Al4 Sr1 (I4/mmm, #139), Ba substitutional on Sr (BaSr), substituted fraction x = 1/5 | PBEsol | average DOS within approximately ±0.4 eV of the Fermi level: 0.300 states/eV per atom